Computed values

Calculations on ZnxCd1−xSe (x = 0.5)/MgSe1−xTex (x = 0.125) on a (001) Zn0.625Cd0.375Se substrate with HSE06+SOC yield a ΔE_c (MgSe0.875Te0.125 relative to Zn0.5Cd0.5Se) of 0.904 eV, a ΔE_v (Zn0.5Cd0.5Se relative to MgSe0.875Te0.125) of 0.341 eV, a calculated energy gap of Zn0.5Cd0.5Se of 1.74 eV and a calculated energy gap of MgSe0.875Te0.125 of 2.99 eV.